First-principles data

compound & symmetry & method & volume [Å³/atom] \\
\hline
MgNi$_2$P & Pnma & MACE-MPA-0 (machine-learned potential) & 13 \\
NiCu & C2/m & DFT-LDA & 10 \\